Computed values

When the band of the antisymmetric C-H stretch of CH3 bonded to N (the higher in wavenumber of 2 such; 3 modes per cell) at the reacting site after the step O-SiMe3* + ZrCp(NMe2)3 → O-Zr(C5H5)(NMe2)2* + SiMe3(NMe2) (earlier: SiMe3(NMe2) binds at O-H and loses NMe2 as HNMe2) on α-cristobalite SiO2(101) surface with 4.9 single silanol groups per nm² (supercell cross-section 1.6 nm²) is calculated with r2SCAN+rVV10 (remark: such values missed their lab check in r2SCAN+rVV10; the product may have lower forms), the harmonic wavenumber of the band's lowest mode is 3080 cm-1 and the harmonic wavenumber of the band's highest mode is 3107 cm-1.